DFT results

compound  symmetry  functional  electron effective mass m* [m0]
SnWO5 (tin tungsten oxide)  Pmn21  LDA  0.58